Computed values

Within r2SCAN, a Ga atom (neighbours O at 1.83, 1.84 and 1.89 Å; H at 1.59 Å; nearest metal Zn at 3.09 Å; 1.59 Å from the defect) at an O vacancy holding one H (charge -1; as H on metal; the missing O was bonded to 2 In, 1 Ga and 1 Zn; nearest metals Zn at 1.8 Å, Ga at 1.9 Å, In at 2.0 Å, In at 2.6 Å and In at 3.8 Å) in low-density amorphous InGaZnO4 (5.24 g/cm³) (remark: not checked against measurements; a learned potential made the glass; it may ionize in a larger cell; metals trap two of the electrons, and in HSE06 such forms are almost never as stable as charge +1; without the cell's charged background, about 0.2 eV higher per unit of positive charge; with the core hole its sign may differ) is found to have an initial-state Ga 1s binding energy relative to the average for gallium in the defect-free film of -0.01 eV and an initial-state ΔBE(Ga 1s) vs. the same atom without the defect of -0.09 eV.